BaCu2Ga (R-3m) by r²SCAN -> plasma frequency ωp 5.19 eV, rms Fermi velocity ⟨v_F²⟩^(1/2) 7.16 ×10⁵ m/s, ρλ 14.5 ×10⁻¹⁶ Ω m², minimum plasma energy ħω_p 2.21 eV, maximum plasma frequency 6.17 eV, resistivity–mean free path product along the best axis 10.7 ×10⁻¹⁶ Ω m²
La2RuRh3Sb4 (P-4m2) by r²SCAN -> plasma frequency ωp 3.31 eV, rms Fermi velocity ⟨v_F²⟩^(1/2) 3.81 ×10⁵ m/s, ρλ 18.8 ×10⁻¹⁶ Ω m², minimum plasma energy ħω_p 2.07 eV, maximum plasma frequency 3.78 eV, resistivity–mean free path product along the best axis 14.8 ×10⁻¹⁶ Ω m²
LaIrCuSi2 (I-4m2) by r²SCAN -> plasma frequency ωp 4.37 eV, rms Fermi velocity ⟨v_F²⟩^(1/2) 5.33 ×10⁵ m/s, ρλ 14.9 ×10⁻¹⁶ Ω m², minimum plasma energy ħω_p 3.77 eV, maximum plasma frequency 5.36 eV, resistivity–mean free path product along the best axis 10.8 ×10⁻¹⁶ Ω m²
LuAuIn (P-62m) by r²SCAN -> plasma frequency ωp 3.65 eV, rms Fermi velocity ⟨v_F²⟩^(1/2) 6.20 ×10⁵ m/s, ρλ 23.9 ×10⁻¹⁶ Ω m², minimum plasma energy ħω_p 1.97 eV, maximum plasma frequency 5.67 eV, resistivity–mean free path product along the best axis 10.6 ×10⁻¹⁶ Ω m²
Rh2GeAs (Pmc21) by r²SCAN -> plasma frequency ωp 3.63 eV, rms Fermi velocity ⟨v_F²⟩^(1/2) 6.91 ×10⁵ m/s, ρλ 26.1 ×10⁻¹⁶ Ω m², minimum plasma energy ħω_p 2.73 eV, maximum plasma frequency 4.74 eV, resistivity–mean free path product along the best axis 15.3 ×10⁻¹⁶ Ω m²
La2MgPd4As3 (P-4m2) by r²SCAN -> plasma frequency ωp 2.95 eV, rms Fermi velocity ⟨v_F²⟩^(1/2) 3.80 ×10⁵ m/s, ρλ 23.1 ×10⁻¹⁶ Ω m², minimum plasma energy ħω_p 2.48 eV, maximum plasma frequency 3.16 eV, resistivity–mean free path product along the best axis 20.0 ×10⁻¹⁶ Ω m²
MnNiPtAl (I-4m2) by r²SCAN -> plasma frequency ωp 6.44 eV, rms Fermi velocity ⟨v_F²⟩^(1/2) 8.42 ×10⁵ m/s, ρλ 10.2 ×10⁻¹⁶ Ω m², minimum plasma energy ħω_p 5.39 eV, maximum plasma frequency 8.14 eV, resistivity–mean free path product along the best axis 6.01 ×10⁻¹⁶ Ω m²
La3Mg3PtAu2 (P-62m) by r²SCAN -> plasma frequency ωp 3.62 eV, rms Fermi velocity ⟨v_F²⟩^(1/2) 3.87 ×10⁵ m/s, ρλ 15.3 ×10⁻¹⁶ Ω m², minimum plasma energy ħω_p 3.33 eV, maximum plasma frequency 4.14 eV, resistivity–mean free path product along the best axis 12.3 ×10⁻¹⁶ Ω m²
TiNi6Ga (P4/mmm) by r²SCAN -> plasma frequency ωp 3.04 eV, rms Fermi velocity ⟨v_F²⟩^(1/2) 2.62 ×10⁵ m/s, ρλ 17.4 ×10⁻¹⁶ Ω m², minimum plasma energy ħω_p 2.91 eV, maximum plasma frequency 3.11 eV, resistivity–mean free path product along the best axis 16.9 ×10⁻¹⁶ Ω m²
Ti2Se3 (P21/m) by r²SCAN -> plasma frequency ωp 1.00 eV, rms Fermi velocity ⟨v_F²⟩^(1/2) 1.40 ×10⁵ m/s, ρλ 76.8 ×10⁻¹⁶ Ω m², minimum plasma energy ħω_p 0.39 eV, maximum plasma frequency 1.42 eV, resistivity–mean free path product along the best axis 40.9 ×10⁻¹⁶ Ω m²
Fe5CoGe6 (P2/m) by r²SCAN -> plasma frequency ωp 2.18 eV, rms Fermi velocity ⟨v_F²⟩^(1/2) 2.40 ×10⁵ m/s, ρλ 27.3 ×10⁻¹⁶ Ω m², minimum plasma energy ħω_p 2.00 eV, maximum plasma frequency 2.35 eV, resistivity–mean free path product along the best axis 22.8 ×10⁻¹⁶ Ω m²
SmAu2Al2 (P4/nmm) by r²SCAN -> plasma frequency ωp 5.37 eV, rms Fermi velocity ⟨v_F²⟩^(1/2) 7.11 ×10⁵ m/s, ρλ 12.8 ×10⁻¹⁶ Ω m², minimum plasma energy ħω_p 4.40 eV, maximum plasma frequency 5.80 eV, resistivity–mean free path product along the best axis 11.0 ×10⁻¹⁶ Ω m²
Mg2Ir2Zn3 (C2/m) by r²SCAN -> plasma frequency ωp 4.91 eV, rms Fermi velocity ⟨v_F²⟩^(1/2) 7.50 ×10⁵ m/s, ρλ 16.3 ×10⁻¹⁶ Ω m², minimum plasma energy ħω_p 3.91 eV, maximum plasma frequency 5.98 eV, resistivity–mean free path product along the best axis 11.5 ×10⁻¹⁶ Ω m²
V5Ga4 (I4/mmm) by r²SCAN -> plasma frequency ωp 1.90 eV, rms Fermi velocity ⟨v_F²⟩^(1/2) 2.59 ×10⁵ m/s, ρλ 37.2 ×10⁻¹⁶ Ω m², minimum plasma energy ħω_p 1.71 eV, maximum plasma frequency 1.98 eV, resistivity–mean free path product along the best axis 34.6 ×10⁻¹⁶ Ω m²
Ca4Cd3In (I4/mmm) by r²SCAN -> plasma frequency ωp 5.28 eV, rms Fermi velocity ⟨v_F²⟩^(1/2) 7.32 ×10⁵ m/s, ρλ 13.5 ×10⁻¹⁶ Ω m², minimum plasma energy ħω_p 5.16 eV, maximum plasma frequency 5.53 eV, resistivity–mean free path product along the best axis 12.9 ×10⁻¹⁶ Ω m²
La4GaSnO (Cmcm) by r²SCAN -> plasma frequency ωp 2.03 eV, rms Fermi velocity ⟨v_F²⟩^(1/2) 2.53 ×10⁵ m/s, ρλ 34.3 ×10⁻¹⁶ Ω m², minimum plasma energy ħω_p 1.84 eV, maximum plasma frequency 2.20 eV, resistivity–mean free path product along the best axis 29.9 ×10⁻¹⁶ Ω m²